Relaxed structures from a DFT study of the reaction SiH3* → SiH2* + H* (further dissociation; following SiH4 → SiH3* + H*; the grafted Si is bonded to three Co of the surface) on bare Co(0001)

They can include metastable forms and reference structures, such as a clean host or a free molecule. Learned potentials proposed many of the starting structures, and made any amorphous part.

A slab (Co64H4Si, net moment 114.1 μB), relaxed in r2SCAN+rVV10 with the first 32 atoms held:
69
Lattice="9.8533 0 0 -4.9267 8.5332 0 0 0 22.5" pbc="T T F"
Co 0 1.422 6
Co 2.463 1.422 6
Co 4.927 1.422 6
Co 7.39 1.422 6
Co -1.232 3.555 6
Co 1.232 3.555 6
Co 3.695 3.555 6
Co 6.158 3.555 6
Co -2.463 5.689 6
Co 0 5.689 6
Co 2.463 5.689 6
Co 4.927 5.689 6
Co -3.695 7.822 6
Co -1.232 7.822 6
Co 1.232 7.822 6
Co 3.695 7.822 6
Co 1.232 0.711 8.001
Co 3.695 0.711 8.001
Co 6.158 0.711 8.001
Co 8.622 0.711 8.001
Co 0 2.844 8.001
Co 2.463 2.844 8.001
Co 4.927 2.844 8.001
Co 7.39 2.844 8.001
Co -1.232 4.978 8.001
Co 1.232 4.978 8.001
Co 3.695 4.978 8.001
Co 6.158 4.978 8.001
Co -2.463 7.111 8.001
Co 0 7.111 8.001
Co 2.463 7.111 8.001
Co 4.927 7.111 8.001
Co 0.004 1.42 10.067
Co 2.454 1.413 10.064
Co 4.921 1.422 10.06
Co 7.389 1.423 10.056
Co -1.233 3.558 10.061
Co 1.232 3.555 10.057
Co 3.699 3.554 10.051
Co 6.156 3.56 10.061
Co -2.469 5.688 10.056
Co -0.005 5.692 10.064
Co 2.463 5.689 10.057
Co 4.93 5.701 10.064
Co -3.698 7.824 10.133
Co -1.234 7.827 10.056
Co 1.229 7.823 10.061
Co 3.699 7.819 10.067
Co 3.696 0.711 11.978
Co 6.152 0.707 11.976
Co 8.611 0.718 11.967
Co 4.929 2.843 11.979
Co -0.004 2.866 11.976
Co 2.472 2.861 11.974
Co 7.39 2.852 11.976
Co -1.224 4.966 12.006
Co 1.239 4.973 11.978
Co 3.685 4.962 11.974
Co 6.159 4.977 11.978
Co 0.014 7.111 12.006
Co 2.442 7.103 11.976
Co 1.233 0.788 12.086
Co -2.414 7.082 12.06
Co 4.861 7.072 12.086
H -1.233 6.4 13.02
H 0.99 0.931 13.701
H 4.615 7.211 13.7
Si -3.675 7.81 13.766
H -3.424 7.666 15.219

A slab (Co64H4Si, net moment 114.1 μB), relaxed in r2SCAN+rVV10 with the first 32 atoms held:
69
Lattice="9.8533 0 0 -4.9267 8.5332 0 0 0 22.5" pbc="T T F"
Co 0 1.422 6
Co 2.463 1.422 6
Co 4.927 1.422 6
Co 7.39 1.422 6
Co -1.232 3.555 6
Co 1.232 3.555 6
Co 3.695 3.555 6
Co 6.158 3.555 6
Co -2.463 5.689 6
Co 0 5.689 6
Co 2.463 5.689 6
Co 4.927 5.689 6
Co -3.695 7.822 6
Co -1.232 7.822 6
Co 1.232 7.822 6
Co 3.695 7.822 6
Co 1.232 0.711 8.001
Co 3.695 0.711 8.001
Co 6.158 0.711 8.001
Co 8.622 0.711 8.001
Co 0 2.844 8.001
Co 2.463 2.844 8.001
Co 4.927 2.844 8.001
Co 7.39 2.844 8.001
Co -1.232 4.978 8.001
Co 1.232 4.978 8.001
Co 3.695 4.978 8.001
Co 6.158 4.978 8.001
Co -2.463 7.111 8.001
Co 0 7.111 8.001
Co 2.463 7.111 8.001
Co 4.927 7.111 8.001
Co 2.463 5.697 10.049
Co -0.005 1.426 10.058
Co 2.459 1.419 10.061
Co 4.924 1.423 10.054
Co 7.386 1.423 10.056
Co -1.235 3.561 10.06
Co 1.229 3.56 10.057
Co 3.694 3.56 10.056
Co 6.154 3.569 10.069
Co -2.466 5.689 10.134
Co -0.01 5.692 10.061
Co 4.94 5.695 10.08
Co -3.7 7.824 10.051
Co -1.237 7.818 10.061
Co 1.225 7.822 10.064
Co 3.696 7.821 10.067
Co 1.229 0.739 12.001
Co 3.699 0.72 11.981
Co 6.148 0.704 11.981
Co 8.61 0.717 11.978
Co 0.019 2.832 11.975
Co 2.464 2.843 11.973
Co 4.907 2.832 11.98
Co 7.387 2.833 11.963
Co 1.258 4.98 11.97
Co 3.686 4.984 11.972
Co -0.021 7.12 11.988
Co 2.462 7.113 11.976
Co 4.921 7.13 12.013
Co -1.152 4.932 12.066
Co 6.104 4.928 12.102
Co -2.473 7.167 12.071
H -3.633 7.886 13.054
H -1.105 4.582 13.656
H 6.119 4.757 13.745
Si -2.366 5.697 13.768
H -2.317 5.977 15.222

A slab (Co64H4Si, net moment 113.9 μB), relaxed in r2SCAN+rVV10 with the first 32 atoms held:
69
Lattice="9.8533 0 0 -4.9267 8.5332 0 0 0 22.5" pbc="T T F"
Co 0 1.422 6
Co 2.463 1.422 6
Co 4.927 1.422 6
Co 7.39 1.422 6
Co -1.232 3.556 6
Co 1.232 3.556 6
Co 3.695 3.556 6
Co 6.158 3.556 6
Co -2.463 5.689 6
Co 0 5.689 6
Co 2.463 5.689 6
Co 4.927 5.689 6
Co -3.695 7.822 6
Co -1.232 7.822 6
Co 1.232 7.822 6
Co 3.695 7.822 6
Co 1.232 0.711 8.001
Co 3.695 0.711 8.001
Co 6.158 0.711 8.001
Co 8.622 0.711 8.001
Co 0 2.844 8.001
Co 2.463 2.844 8.001
Co 4.927 2.844 8.001
Co 7.39 2.844 8.001
Co -1.232 4.978 8.001
Co 1.232 4.978 8.001
Co 3.695 4.978 8.001
Co 6.158 4.978 8.001
Co -2.463 7.111 8.001
Co 0 7.111 8.001
Co 2.463 7.111 8.001
Co 4.927 7.111 8.001
Co -0.003 1.425 10.061
Co 2.46 1.42 10.062
Co 4.922 1.424 10.061
Co 7.386 1.426 10.056
Co -1.235 3.564 10.066
Co 1.229 3.559 10.056
Co 3.692 3.559 10.056
Co 6.154 3.565 10.066
Co -2.467 5.691 10.13
Co -0.016 5.691 10.063
Co 2.46 5.697 10.051
Co 4.936 5.691 10.061
Co -3.702 7.822 10.055
Co -1.233 7.822 10.056
Co 1.225 7.823 10.061
Co 3.694 7.823 10.06
Co 1.224 0.725 12.004
Co 3.699 0.725 12.007
Co 6.149 0.71 11.978
Co 8.625 0.71 11.976
Co 0.015 2.832 11.975
Co 4.908 2.832 11.978
Co 7.387 2.834 11.967
Co 2.462 2.854 11.977
Co 1.248 4.979 11.97
Co 3.675 4.979 11.971
Co -0.002 7.114 11.978
Co 2.461 7.117 11.977
Co 4.925 7.114 11.977
Co -1.167 4.942 12.082
Co 6.088 4.943 12.085
Co -2.465 7.168 12.062
H -2.465 8.529 13.021
H -1.158 4.658 13.692
H 6.081 4.658 13.694
Si -2.464 5.711 13.762
H -2.464 5.983 15.219

A slab (Co64H4Si, net moment 114.1 μB), relaxed in r2SCAN+rVV10 with the first 32 atoms held:
69
Lattice="9.8533 0 0 -4.9267 8.5332 0 0 0 22.5" pbc="T T F"
Co 0 1.422 6
Co 2.463 1.422 6
Co 4.927 1.422 6
Co 7.39 1.422 6
Co -1.232 3.555 6
Co 1.232 3.555 6
Co 3.695 3.555 6
Co 6.158 3.555 6
Co -2.463 5.689 6
Co 0 5.689 6
Co 2.463 5.689 6
Co 4.927 5.689 6
Co -3.695 7.822 6
Co -1.232 7.822 6
Co 1.232 7.822 6
Co 3.695 7.822 6
Co 1.232 0.711 8.001
Co 3.695 0.711 8.001
Co 6.158 0.711 8.001
Co 8.622 0.711 8.001
Co 0 2.844 8.001
Co 2.463 2.844 8.001
Co 4.927 2.844 8.001
Co 7.39 2.844 8.001
Co -1.232 4.978 8.001
Co 1.232 4.978 8.001
Co 3.695 4.978 8.001
Co 6.158 4.978 8.001
Co -2.463 7.111 8.001
Co 0 7.111 8.001
Co 2.463 7.111 8.001
Co 4.927 7.111 8.001
Co 7.377 1.42 10.047
Co -0.003 1.423 10.056
Co 2.457 1.416 10.061
Co 4.916 1.423 10.06
Co -1.237 3.559 10.057
Co 1.226 3.556 10.051
Co 3.69 3.557 10.053
Co 6.153 3.567 10.065
Co -2.483 5.693 10.094
Co -0.012 5.693 10.062
Co 2.459 5.689 10.052
Co 4.934 5.698 10.108
Co -3.704 7.81 10.094
Co -1.239 7.823 10.056
Co 1.223 7.821 10.06
Co 3.698 7.819 10.064
Co 1.225 0.728 11.995
Co 3.692 0.718 12.012
Co 6.159 0.716 11.976
Co 8.612 0.731 11.97
Co 0.001 2.848 11.976
Co 2.456 2.836 11.968
Co 4.913 2.831 11.974
Co 7.399 2.831 11.972
Co -1.224 4.968 11.994
Co 1.218 4.978 11.967
Co 3.659 4.96 11.977
Co 0.001 7.109 12.01
Co 2.441 7.111 11.97
Co 6.159 4.91 12.088
Co -2.439 7.127 12.08
Co 4.865 7.15 12.085
H -1.242 7.819 13.053
H 5.887 4.728 13.689
H 4.577 7.003 13.691
Si 6.138 6.391 13.782
H -3.502 6.514 15.243

A slab (Co64H4Si, net moment 114.1 μB), relaxed in r2SCAN+rVV10 with the first 32 atoms held:
69
Lattice="9.8533 0 0 -4.9267 8.5332 0 0 0 22.5" pbc="T T F"
Co 0 1.422 6
Co 2.463 1.422 6
Co 4.927 1.422 6
Co 7.39 1.422 6
Co -1.232 3.555 6
Co 1.232 3.555 6
Co 3.695 3.555 6
Co 6.158 3.555 6
Co -2.463 5.689 6
Co 0 5.689 6
Co 2.463 5.689 6
Co 4.927 5.689 6
Co -3.695 7.822 6
Co -1.232 7.822 6
Co 1.232 7.822 6
Co 3.695 7.822 6
Co 1.232 0.711 8.001
Co 3.695 0.711 8.001
Co 6.158 0.711 8.001
Co 8.622 0.711 8.001
Co 0 2.844 8.001
Co 2.463 2.844 8.001
Co 4.927 2.844 8.001
Co 7.39 2.844 8.001
Co -1.232 4.978 8.001
Co 1.232 4.978 8.001
Co 3.695 4.978 8.001
Co 6.158 4.978 8.001
Co -2.463 7.111 8.001
Co 0 7.111 8.001
Co 2.463 7.111 8.001
Co 4.927 7.111 8.001
Co 1.229 3.557 10.047
Co 0 1.423 10.053
Co 2.46 1.42 10.062
Co 4.915 1.429 10.067
Co 7.381 1.426 10.057
Co -1.238 3.56 10.061
Co 3.695 3.56 10.062
Co 6.154 3.562 10.06
Co -2.474 5.695 10.089
Co -0.007 5.693 10.061
Co 2.463 5.689 10.053
Co 4.937 5.698 10.099
Co -3.697 7.809 10.1
Co -1.239 7.823 10.061
Co 1.224 7.829 10.057
Co 3.696 7.822 10.057
Co 1.23 0.733 11.995
Co 3.695 0.722 12.012
Co 6.159 0.712 11.977
Co 8.611 0.734 11.967
Co 2.465 2.843 11.965
Co 4.917 2.839 12.013
Co 7.395 2.842 12.008
Co -0.002 2.851 11.966
Co -1.224 4.974 11.993
Co 1.225 4.977 11.966
Co 3.675 4.969 11.994
Co 0.004 7.108 12.008
Co 2.438 7.109 11.967
Co 6.166 4.951 12.1
Co -2.436 7.118 12.101
Co 4.855 7.153 12.072
H 6.154 3.565 13.055
H -1.241 7.823 13.056
H 4.579 7.312 13.646
Si 6.066 6.454 13.766
H 6.123 6.421 15.25

A slab (Co64H4Si, net moment 114 μB), relaxed in r2SCAN+rVV10 with the first 32 atoms held:
69
Lattice="9.8533 0 0 -4.9267 8.5332 0 0 0 22.5" pbc="T T F"
Co 0 1.422 6
Co 2.463 1.422 6
Co 4.927 1.422 6
Co 7.39 1.422 6
Co -1.232 3.555 6
Co 1.232 3.555 6
Co 3.695 3.555 6
Co 6.158 3.555 6
Co -2.463 5.689 6
Co 0 5.689 6
Co 2.463 5.689 6
Co 4.927 5.689 6
Co -3.695 7.822 6
Co -1.232 7.822 6
Co 1.232 7.822 6
Co 3.695 7.822 6
Co 1.232 0.711 8.001
Co 3.695 0.711 8.001
Co 6.158 0.711 8.001
Co 8.622 0.711 8.001
Co 0 2.844 8.001
Co 2.463 2.844 8.001
Co 4.927 2.844 8.001
Co 7.39 2.844 8.001
Co -1.232 4.978 8.001
Co 1.232 4.978 8.001
Co 3.695 4.978 8.001
Co 6.158 4.978 8.001
Co -2.463 7.111 8.001
Co 0 7.111 8.001
Co 2.463 7.111 8.001
Co 4.927 7.111 8.001
Co 7.379 1.426 10.048
Co 1.228 3.559 10.049
Co -0.001 1.424 10.056
Co 2.459 1.422 10.062
Co 4.914 1.427 10.065
Co -1.236 3.563 10.055
Co 3.691 3.562 10.059
Co 6.152 3.563 10.062
Co -2.478 5.694 10.092
Co -0.008 5.694 10.062
Co 2.465 5.688 10.062
Co 4.931 5.704 10.103
Co -3.696 7.81 10.096
Co -1.239 7.823 10.058
Co 1.225 7.826 10.058
Co 3.695 7.823 10.056
Co 1.231 0.733 11.996
Co 3.697 0.718 12.009
Co 6.159 0.722 11.973
Co 8.604 0.74 11.967
Co 2.45 2.834 11.969
Co 4.919 2.829 12.002
Co 7.39 2.848 11.974
Co -0.003 2.854 11.971
Co -1.243 4.968 11.999
Co 1.222 4.978 11.967
Co 3.674 4.953 12.017
Co 0.009 7.105 12.008
Co 2.442 7.102 11.966
Co 6.155 4.958 12.096
Co -2.429 7.118 12.097
Co 4.853 7.178 12.067
H 5.012 4.201 13.04
H -1.238 7.82 13.055
H 4.576 7.236 13.66
Si 6.097 6.479 13.761
H 6.149 6.41 15.244

A slab (Co64H4Si, net moment 114.2 μB), relaxed in r2SCAN+rVV10 with the first 32 atoms held:
69
Lattice="9.8533 0 0 -4.9267 8.5332 0 0 0 22.5" pbc="T T F"
Co 0 1.422 6
Co 2.463 1.422 6
Co 4.927 1.422 6
Co 7.39 1.422 6
Co -1.232 3.556 6
Co 1.232 3.556 6
Co 3.695 3.556 6
Co 6.158 3.556 6
Co -2.463 5.689 6
Co 0 5.689 6
Co 2.463 5.689 6
Co 4.927 5.689 6
Co -3.695 7.822 6
Co -1.232 7.822 6
Co 1.232 7.822 6
Co 3.695 7.822 6
Co 1.232 0.711 8.001
Co 3.695 0.711 8.001
Co 6.158 0.711 8.001
Co 8.622 0.711 8.001
Co 0 2.844 8.001
Co 2.463 2.844 8.001
Co 4.927 2.844 8.001
Co 7.39 2.844 8.001
Co -1.232 4.978 8.001
Co 1.232 4.978 8.001
Co 3.695 4.978 8.001
Co 6.158 4.978 8.001
Co -2.463 7.111 8.001
Co 0 7.111 8.001
Co 2.463 7.111 8.001
Co 4.927 7.111 8.001
Co 1.231 3.554 10.047
Co -0.001 1.417 10.061
Co 2.461 1.417 10.06
Co 4.925 1.417 10.057
Co 7.387 1.416 10.057
Co -1.233 3.558 10.053
Co 3.693 3.558 10.053
Co 6.157 3.56 10.058
Co -2.478 5.696 10.1
Co -0.005 5.69 10.064
Co 2.466 5.69 10.064
Co 4.937 5.696 10.1
Co -3.697 7.812 10.089
Co -1.236 7.819 10.059
Co 1.23 7.813 10.067
Co 3.696 7.819 10.06
Co 1.232 0.721 11.994
Co 3.694 0.717 12.009
Co 6.157 0.715 11.977
Co 8.622 0.717 12.008
Co 0.005 2.84 11.967
Co 2.459 2.84 11.968
Co 4.912 2.826 11.97
Co 7.405 2.825 11.969
Co -1.213 4.966 11.994
Co 1.232 4.98 11.965
Co 3.679 4.966 11.995
Co 0.01 7.107 12.011
Co 2.454 7.107 12.011
Co 6.161 4.897 12.076
Co -2.441 7.132 12.099
Co 4.907 7.132 12.1
H -1.238 7.812 13.057
H 3.701 7.812 13.055
H 6.175 4.585 13.652
Si 6.161 6.301 13.767
H 6.166 6.378 15.251
